| formula | space group | system | theory | remark | result |
|---|---|---|---|---|---|
| ordered Hf0.5Zr0.5O2 | Pc, monoclinic | aluminum–silicon defect pair (Al_Hf–Si_Hf), polar orthorhombic phase, Hf and Zr in alternate (001) planes, charge 0, spin 1/2, about C1 symmetry, nucleus: Hf with 7 O at 2.05 to 2.37 Å, 3.6 Å from the atom with the most spin | HSE06 | a lower, rearranged state exists | atomic spin population (Voronoi partitioning) 0.001 electrons; d-orbital spin population in the atom's PAW sphere 0.001 electrons |
| wurtzite GaN | P63mc | Fe on Ga's site next to In on Ga's site, charge 0, spin 5/2, about Cs symmetry, nucleus: Ga with 4 N at 1.94 to 1.96 Å, 3.19 Å from the atom with the most spin, mean of 2 alike | HSE06 | - | atomic spin population (Voronoi partitioning) 0.009 electrons; s contribution to the site's PAW-sphere spin magnetisation 0.002 electrons; p contribution to the site's PAW-sphere spin magnetisation 0.004 electrons; d-orbital spin population in the atom's PAW sphere 0.004 electrons |
| m-zirconium oxide | - | lanthanum–niobium defect pair (La_Zr–Nb_Zr), charge -1, spin 1/2, about C1 symmetry, nucleus: La with 7 O at 2.27 to 2.45 Å, part of the defect, 3.37 Å from the atom with the most spin | PBEsol on HSE06 geometries | - | atomic spin population (Voronoi partitioning) 0.003 electrons |
| 4H-carborundum | - | silicon–silicon defect pair (Si_C–Si_C), 4H polytype, charge +1, spin 1/2, on the hexagonal site of C and the hexagonal site of C, about Cs symmetry, nucleus: Si with 2 C at 1.81 Å and 2 Si at 2.17 Å, 2.17 Å from the atom with the most spin | DD-PBE0 on HSE06 geometries | - | atomic spin population (Voronoi partitioning) 0.133 electrons |
| diamond cubic elemental silicon | - | bismuth–sulfur defect pair (Bi_Si–S_Si), charge 0, spin 1/2, about Cs symmetry, nucleus: Si with 4 Si at 2.34 to 2.36 Å, 5.82 Å from the atom with the most spin, mean of 2 alike | PBEsol on HSE06 geometries | probably depends on the cell's size | atomic spin population (Voronoi partitioning) 0.006 electrons |
| monoclinic hafnium dioxide | P21/c, monoclinic | niobium–tin defect pair (Nb_Hf–Sn_Hf), charge 0, spin 1/2, about C1 symmetry, nucleus: Hf with 7 O at 2.05 to 2.26 Å, 4.04 Å from the atom with the most spin | HSE06 | - | atomic spin population (Voronoi partitioning) 0.003 electrons; d-orbital spin population in the atom's PAW sphere 0.003 electrons |
| α-germanium | - | silver at a substitutional site, at the measured lattice, charge -2, spin 1/2, about Cs symmetry, nucleus: Ge with 4 Ge at 2.44 to 2.45 Å, 3.99 Å from the atom with the most spin, mean of 3 alike | DD-PBE0 on HSE06 geometries | probably depends on the cell's size; sensitive to the k-mesh | atomic spin population (Voronoi partitioning) 0.020 electrons |
| rock-salt magnesia | - | mercury-on-magnesium substitution, charge -1, spin 1/2, about Oh symmetry, nucleus: Hg with 6 O at 2.36 Å, part of the defect and with the most spin | HSE06 | - | atomic spin population (Voronoi partitioning) 0.325 electrons; s contribution to the site's PAW-sphere spin magnetisation 0.317 electrons; p contribution to the site's PAW-sphere spin magnetisation -0.005 electrons; d-orbital spin population in the atom's PAW sphere 0.001 electrons |